Calculated properties

Q: What does r2SCAN give for an O atom (bonded to 1 In, 1 Ga and 1 Zn at 1.81 to 2.10 Å) in amorphous InGaZnO4 (defect-free, quenched sample 3) (remark: such values missed their lab check; a learned potential made the glass)?
A: The ¹⁷O quadrupolar coupling constant C_Q is 4.97 MHz and the electric field gradient asymmetry parameter is 0.76.